compound; symmetry; system; functional; remark; result
zinc-blende InP; F-43m; Si on In's site next to a vacancy of P, charge 0; r²SCAN; "such values missed their lab check, which had only other elements; one k-point can split like atoms by about 0.3 eV"; "P 2p binding-energy shift from the defect-free crystal in the initial-state approximation (average of 2 atoms 4.2 Å from the defect center) -0.06 eV; initial-state ΔEB(In 3d), defective minus perfect crystal, for a single atom 4.3 Å from the defect centre (lower signed value of 2 site types there) 0.04 eV; mean In 3d BE shift vs. defect-free bulk in the initial-state approximation (2 atoms 4.3 Å from the defect centre, higher-valued of 2 groups at this distance) 0.13 eV; P 2p binding-energy shift from the defect-free crystal in the initial-state approximation (average of 2 atoms 4.3 Å from the defect center) 0.21 eV"
zinc-blende GaP; -; (N_P + Va_P) complex, charge -1; r²SCAN; "such values missed their lab check, which had only other elements; one k-point can split like atoms by about 0.3 eV"; "P 2p binding energy shift relative to defect-free bulk in the initial-state approximation (single atom 3.1 Å from the defect centre) -0.20 eV; P 2p binding-energy shift from the defect-free crystal in the initial-state approximation (average of 2 atoms 3.3 Å from the defect center) -0.41 eV; Ga 2p binding energy shift relative to defect-free bulk in the initial-state approximation (single atom 3.8 Å from the defect centre) 0.11 eV; Ga 2p binding energy shift relative to defect-free bulk in the initial-state approximation (single atom 3.9 Å from the defect centre) 0.03 eV; Ga 2p binding energy shift relative to defect-free bulk in the initial-state approximation (single atom 4.1 Å from the defect centre) -0.45 eV; P 2p binding energy shift relative to defect-free bulk in the initial-state approximation (single atom 4.2 Å from the defect centre) -0.25 eV"